First-principles data

Formula, Symmetry, Functional, rms displacement of O along c at 298 K [Å], "Root mean square atomic displacement (O, ⊥ c, 298 K) [Å]", rms displacement of Se along c at 298 K [Å], "Root mean square atomic displacement (Se, ⊥ c, 298 K) [Å]"
Sr2CuZnO2Se2, P3m1, r2SCAN, 0.105, 0.103, 0.106, 0.096